First-principles data

bilayer of GaSe-type In2SeTe (Se-In-In-Te from the bottom) in AbbA AbbA stacking, sites lettered from the bottom, anions in capitals; r²SCAN+rVV10 (remark: not checked against measurements); ΔE$_{stack}$ w.r.t. AbbA BccB: 93.88 meV per unit cell; vdW gap d$_{vdW}$ (atomic plane to atomic plane): 4.052 Å; potential step (top vacuum minus bottom vacuum): 578.7 mV